Calculated properties

At the r2SCAN+rVV10 level, Cs<sub>2</sub>Ag<sub>3</sub>InSe<sub>4</sub> (P4<sub>2</sub>/nnm) shows a total magnetic moment per atom of 0.00 μB/atom.
At the r2SCAN level, MnCuGa<sub>4</sub> (P4<sub>2</sub>/mmc) shows a total magnetic moment per atom of 0.00 μB/atom.
According to r2SCAN, K<sub>2</sub>PtSiS<sub>4</sub> (I4/mcm) has a total magnetic moment per atom of 0.00 μB/atom.
At the PBE level, K2PtBr4 (P4/mmm) shows a total magnetic moment per atom of 0.00 μB/atom.
According to r2SCAN, silver diphosphide (P2<sub>1</sub>/c) has a total magnetic moment per atom of 0.00 μB/atom.
According to r2SCAN, YRe<sub>4</sub>B<sub>4</sub> (P4<sub>2</sub>/n) has a total magnetic moment per atom of 0.00 μB/atom.
At the r2SCAN level, La<sub>5</sub>CSb<sub>3</sub> (P6<sub>3</sub>/mcm) shows a total magnetic moment per atom of 0.00 μB/atom.
At the r2SCAN level, LiScSiO<sub>4</sub> (Cmcm) shows a total magnetic moment per atom of 0.00 μB/atom.